DFT results

Formula; Symmetry; System; Method; Remark; Result
cubic La3Sn; Pm-3m; -; r2SCAN; the magnetic order is undecided; "largest atomic magnetic moment 0.18 Bohr magnetons; saturation magnetization 0.08 T; absolute spin polarisation at the Fermi level 8 %; min(E_non-FM) − EFM 1 meV per magnetic atom"
cubic V2WOs; Fm-3m; (210) slab; r2SCAN; -; surface energy σ 3.68 J m⁻²
hexagonal Zr10In3Sn3; P-62m; -; r2SCAN+rVV10, at 300 K with vibrations; -; V(300 K) from r2SCAN with phonon contributions 22.83 Å^3/atom
tetragonal Ag2MgSiTe4; I-4; -; r2SCAN; -; atomic volume 31.2 Å^3/atom
ilmenite-type LiAsO3; R-3; (0001) surface; r2SCAN; -; "χ (semilocal DFT) 1.94 eV; ionisation potential from a semi-local functional 6.70 eV"
Ca7Zn24PtO32; P1; -; B3LYP; -; crystallographic density Dx 4.93 g cm⁻³
cubic ordered Mg0.25Hg0.75S; P-43m; -; HSE06; -; formation enthalpy -0.57 eV atom⁻¹
trigonal Al35NbN36; P3m1; -; r2SCAN; -; "shear modulus G 126 GPa; Young's modulus 314 GPa"
rhombohedral ordered Sr0.5Ca3.5Ta6O19; R3; -; r2SCANh; -; "calculated Eg^SOC 4.20 eV; crystallographic density Dx 6.54 g cm⁻³; energy above the convex hull of competing phases 115 meV per atom"
orthorhombic ErTi4N6; Cmcm; -; r2SCAN; -; "shear modulus G 161 GPa; Young's modulus 396 GPa"
tetragonal YSi3; I4/mmm; -; revTPSS; -; magnetic moment per atom 0.00 μB per atom
BaAu2S2; I41/amd; -; r2SCAN; with most of the surface rearranged; "elongation of the Wulff shape 1; degree of flatness of the equilibrium particle shape 1.32; percentage area of the main crystallographic form in the equilibrium habit 58 %; area-averaged γ of the equilibrium crystal shape (ECS) 0.46 J m⁻²; formation energy at a particle size of 5 nm -0.995 eV atom⁻¹; sphericity Ψ of the equilibrium particle shape 0.90"
alpha-MnB2O4; -; neutral missing O atom (v_O); r2SCAN+U; -; net moment change per monovacancy (ΔM_vac) 0.00 Bohr magnetons
cubic La3SiCl3; I4_132; (110) slab; r2SCAN; -; adsorption energy of intact CH4 (r²SCAN) -0.25 eV
monoclinic CsOsRe2Se4Cl3; Cc; -; HSE06; -; calculated direct band gap 2.68 eV
HfNb3Al2C2; P63/mmc; -; r2SCAN; -; magnetic moment per atom 0.00 μB per atom
InHf6N4; Cmcm; -; r2SCAN; -; formation enthalpy -1.37 eV atom⁻¹
orthorhombic SrCu2GeSe4; Ama2; -; r2SCAN; -; calculated direct band gap 1.07 eV
monoclinic CoNi3Si4; P2_1/m; (10-2) slab, ISPIN = 1; r2SCAN; -; workfunction 5.12 eV
monoclinic Ca2Pd2Sn; C2/c; -; r2SCAN; -; "crystallographic density Dx 5.99 g cm⁻³; atomization energy per atom 3.94 eV atom⁻¹; D(EF) 0.63 per eV per atom"
cubic ScRu2Sn; Fm-3m; -; r2SCAN+rVV10; -; "shear modulus G 93 GPa; Young's modulus 240 GPa"
monoclinic ordered CuIn0.5Ga0.5TeSe; C2; Li interstitial defect (Li_i); the study of a defect (r2SCAN+rVV10, against HSE06's band edges); -; "defect formation energy E_f (EF at midgap, most favorable chemical potentials) 1.06 eV; interstitial E_f at EF = Eg/2 (elemental chemical potential) -0.85 eV"
Y3RhGa3; C2/m; -; r2SCAN; -; magnetic moment per atom 0.00 μB per atom
TiSnO4; P-421m; -; r2SCAN+rVV10; -; calculated direct band gap 2.22 eV
YSe2; C2/m; -; r2SCAN; -; calculated E_gap 1.81 eV
orthorhombic Ba3Ag4As4; Immm; element: Ag; r2SCAN, harmonic; -; "min. optical phonon freq. at Γ (DFT-r2SCAN, neg. if imag.) 26 cm⁻¹; highest q = 0 phonon frequency from the analytic part of the r2SCAN dynamical matrix 210 cm⁻¹; r2SCAN frequency of the softest cell-doubling mode (imaginary shown as negative) -11 cm⁻¹; max. imag. phonon freq. (r2SCAN, listed as negative, 0 if none) -11 cm⁻¹; highest lattice vibrational frequency from the r2SCAN meta-GGA 210 cm⁻¹"
Y2Ir2Ga; Immm; -; r2SCAN; -; formation energy E_f of the most favorable swap defect between two different elements 1.35 eV
monoclinic Hf8C2N3; C2/m; (201) slab; r2SCAN; -; surface energy σ 2.37 J m⁻²
Cu2MoO4; Fddd; -; r2SCAN+U; -; magnetic moment per atom 0.00 μB per atom
Li2SbF5; Cm; (20-1) surface; r2SCAN; -; surface energy σ 0.32 J m⁻²
triclinic Sc2Te5O13; P-1; (001) slab; r2SCAN+D4; -; surface energy σ 0.37 J m⁻²
tetragonal ScCoAsO; P4/nmm; -; r2SCAN; the magnetic order is undecided; magnetic moment per atom 0.10 μB per atom